r²SCAN run on Hf2TiAl3 in P6_3/mmc, #194 finished: energy of formation = -0.42 eV per atom